formula  system  method  remark  result
silicon (100)-(2×1) with a single hydrogen on each dimer atom  etch step (*Ge)(*Si)(*SiH)SiF + HF(g) + H2O(g) → (*Ge)(*SiH)SiF2 + *SiH + H2O(g) (HF breaking the Si-Si back bond, with H2O as the proton's relay; Ge in place of one of the site's Si neighbours), 1.18 nm² cell  rev-vdW-DF2//r2SCAN+rVV10  r2SCAN+rVV10 missed its lab check on barriers; a higher saddle may lie on the way; the saddle covers only a later part of the step; the saddle covers only part of the step  reverse barrier (from the adsorbed products) 1.45 eV
regular O site near the interface between amorphous InGa₃Zn₂O₈ and amorphous Al₂O₃ on top of it  1.6 Å into the amorphous InGa3Zn2O8 from interface 2, total charge +1, reaction: O-H → H on another O, sought towards the channel's middle  HISS  one path at one site in one model; the products have a lower arrangement; not checked against measurements  reverse barrier 0.08 eV; reaction energy (final less initial state) 0.61 eV
(110)-oriented Mo surface carrying 50% of a monolayer of O in threefold hollows with 2×1 ordering  reaction WF6 → WF5* + F* (dissociative adsorption), 1.12 nm² cell  r2SCAN+rVV10  this method missed its lab check on barriers; a structure isn't fully relaxed; other bonds change too  reverse barrier 0.99 eV
F-terminated α-cristobalite SiO₂(101) (4.9 F nm⁻²)  etch step (*O)SiF3 + HF(g) + H2O(g) → *OH + H2O(g) + SiF4(g) (HF breaking the last Si-O back bond, with H2O as the proton's relay; once the site has reacted with 2 HF), 1.63 nm² cell  HSE06-D3(BJ)//r2SCAN+rVV10 with a CCSD(T) cluster correction  r2SCAN+rVV10 missed its lab check on barriers; a higher saddle may lie on the way; the saddle covers only a later part of the step; the saddle covers only part of the step  reverse barrier (from the adsorbed products) 0.88 eV
near-interfacial V_O in an amorphous HfO₂/In₂O₃ bilayer, both layers amorphous  0.5 Å into the amorphous In2O3 from interface 2, total charge 0, reaction: the O vacancy + H2 → 2 H on its cations  r2SCAN+rVV10  one path at one site in one model; not checked against measurements  reverse barrier 0.37 eV
Si0.5Ge0.5(100)-(2×1), with one H on each dimer atom  etch step (*Si)SiH3 + *Ge-H → *Si + *Ge + SiH4(g) (SiH4 leaving, with a neighbour's H; once the site has reacted with 2 H2), at the Si that starts bonded to H at 1.48, H at 1.48, H at 1.49 and Si at 2.35 Å, whose 2.35 Å bond breaks, 1.22 nm² cell  rev-vdW-DF2//r2SCAN+rVV10  r2SCAN+rVV10 missed its lab check on barriers; may include the relief of strain in an etched pit; one random arrangement of the alloy  reverse barrier (from the adsorbed products) 0.59 eV
threefold-coordinated C atom on a top-layer Si site (three C neighbors, one dangling bond) near the polar 4H-SiC/SiO₂ interface in model 4  0.9 Å into the 4H-SiC from interface 1, the Si face, (0001), of 4H-SiC against SiO2, total charge +1, reaction: C-H → bare C + H in a nearby bond  DFT-r2SCAN  one path at one site in one model; the bonds that change differ from those named; the same calculation in HSE06 missed its lab check  reverse barrier 0.13 eV
N dangling bond (backed by three Ga) near the interface of Si₃N₄ on GaN(1-100)  1.0 Å into the GaN from interface 2, total charge 0, reaction: N• + H2 → N-H + H  RPBE  one path at one site in one model; a doubtful saddle; no saddle lies above both ends; more than one step, with one saddle converged; not checked against measurements  reverse barrier 0.86 eV
otherwise clean Ge(001)-2×1  reaction SiH2* → SiH* + H* (decomposition of an adsorbed fragment; the group's H moves to a surface Ge atom that is bonded to its site) bridging neighbouring atoms of two dimers in one row (Ge and Sn), 2.56 nm² cell  RPBE//r2SCAN+rVV10  r2SCAN+rVV10 missed its lab check on barriers; other bonds change too; the surface rearranged as it relaxed  reverse barrier 0.14 eV
H-covered 4H-SiC(000-1)  reaction H* + H* → H2(g) (recombinative desorption) at two neighbouring top atoms (C-H and C-H), 0.98 nm² cell  RPBE//r2SCAN+rVV10  r2SCAN+rVV10 missed its lab check on barriers; a spin crossing wasn't calculated; its electronic state is in doubt  reverse barrier (from the adsorbed products) 0.39 eV
near-interfacial V_O in an amorphous HfO₂/SiO₂ bilayer, both layers amorphous  1.2 Å into the amorphous HfO2 from interface 1, total charge +1, reaction: H in the O vacancy → the vacancy + H on a nearby anion  DFT-HSE06  one path at one site in one model; the products have a lower arrangement; not checked against measurements  reverse barrier 0.17 eV; reaction energy (final less initial state) 2.80 eV
regular Si-Si bond near the SiO₂/Si(001) interface (model 3)  1.6 Å into the Si from interface 1, total charge 0, reaction: Si-Si + H2 → Si-H + H-Si  HISS  one path at one site in one model; not checked against measurements  reverse barrier 1.93 eV
β-Si₃N₄(0001) with 6.0 × 10¹⁴ NH₂/cm² and 6.0 × 10¹⁴ NH/cm²  etch step (*N)2(*NH)SiBr + HF(g) → (*N)2SiBrF···*NH2 (HF adding across the Si-N back bond (to *NH)), 1.50 nm² cell  RPBE//r2SCAN+rVV10  r2SCAN+rVV10 missed its lab check on barriers; a higher saddle may lie on the way; other bonds change too; the product isn't quite the equation's  reverse barrier 1.95 eV
intact Ga–O bond near the amorphous HfO₂/amorphous InGa₃Zn₂O₈ interface  1.6 Å into the amorphous InGa3Zn2O8 from interface 2, total charge 0, reaction: among the atoms of Ga-O + H2, a step that breaks Ga-O, In-O, In-O, Hf-O, Hf-H and H-H and forms In-H, O-Hf and O-H  r2SCAN+rVV10  one path at one site in one model; a more direct path may be much lower; the products have a lower arrangement; not checked against measurements  reverse barrier 0.16 eV
intact Si–Si bond close to the Si₄O₅N₂/Si(001) interface  0.1 Å into the amorphous Si4O5N2 from interface 2, total charge +1, reaction: Si-H-Si → Si-Si + H on a nearby anion  DFT-r2SCAN  one path at one site in one model; an end point may not be fully relaxed; more than one step, with one saddle converged; the products have a lower arrangement; not checked against measurements  reverse barrier 0.88 eV
near-interface indium dangling bond (backed by two arsenic atoms and one oxygen atom) in a stack of HfO₂ on indium-terminated InAs(001)  0.3 Å into the InAs from interface 1, the upper cation-terminated (001) face of InAs against HfO2, total charge 0, reaction: In• + HF → In-F + H  LC-ωPBE  one path at one site in one model; the released atom ends up bonded, not free; not checked against measurements  reverse barrier 0.99 eV